First-principles data

KHBr₂ (I4/mcm, no. 140), +3% shear strain between [001] and [100] | HSE | mean distance to the nearest neighbour: 2.134 Å | shortest distance from K to its first shell of neighbours: 3.443 Å | longest distance from K to its first shell of neighbours: 3.527 Å
cadmium silicon diphosphide chalcopyrite, -2.4% uniaxial strain along [110], other dimensions held | HSE | mean distance to the nearest neighbour: 2.310 Å | shortest distance from Cd to its first shell of neighbours: 2.534 Å | longest distance from Cd to its first shell of neighbours: 2.551 Å
GaIn₆P₂Sb₅ (R3m, no. 160), on the lattice of In6GaAs2Sb5 | r²SCAN | mean distance to the nearest neighbour: 2.705 Å | mean distance from the P site to its 4 nearest neighbours: 2.637 Å
SnCa₂Te₅ (Cm, no. 8), on the lattice of Ba2SnTe5 | r²SCAN | mean distance to the nearest neighbour: 2.904 Å | mean distance from the Ca site to its 8 nearest neighbours: 3.772 Å
Sn₄AgMgBa₄ (Cm, no. 8), +6.75% shear strain between [100] and [010] | r²SCAN | mean distance to the nearest neighbour: 3.168 Å | shortest distance from Ba to its first shell of neighbours: 3.452 Å | longest distance from Ba to its first shell of neighbours: 4.732 Å
In₃Ru₂Mn (P4/mmm, no. 123), on the lattice of MnCo2In3 | GGA-PBEsol | mean distance to the nearest neighbour: 2.699 Å | mean distance from the Ru site to its 14 nearest neighbours: 2.886 Å
CaGe2S3 (I4/mmm), on the lattice of CaSn2S3 | HSE | mean distance to the nearest neighbour: 2.640 Å | mean distance from the Ge site to its 6 nearest neighbours: 2.865 Å
Ge5Te6 (R-3m), +2% biaxial strain in the (0001) plane, other dimensions held | r2SCAN+rVV10 | mean distance to the nearest neighbour: 2.857 Å | shortest distance from Te to its first shell of neighbours: 2.806 Å | longest distance from Te to its first shell of neighbours: 3.214 Å
Cu₂Pd₈Fe (C2/m, no. 12), +2% biaxial strain in the (001) plane, other dimensions held | GGA-PBEsol | mean distance to the nearest neighbour: 2.663 Å | shortest distance from Fe to its first shell of neighbours: 2.675 Å | longest distance from Fe to its first shell of neighbours: 2.757 Å
HgTl2PbBr4 (C2/m), -1.5% biaxial strain in the (100) plane, other dimensions held | r²SCAN | mean distance to the nearest neighbour: 3.113 Å | shortest distance from Hg to its first shell of neighbours: 3.452 Å | longest distance from Hg to its first shell of neighbours: 3.790 Å
nickel(II) selenite (NiSeO₃) (Pnma, no. 62), -4.5% biaxial strain in the (001) plane, other dimensions held | HSE (remark: not the ground state) | mean distance to the nearest neighbour: 1.770 Å | shortest distance from O to its first shell of neighbours: 1.703 Å | longest distance from O to its first shell of neighbours: 1.716 Å
As₄N₆O (Pnnm, no. 58), on the lattice of P4N6O | HSE | mean distance to the nearest neighbour: 1.685 Å | mean distance from the As site to its 4 nearest neighbours: 1.706 Å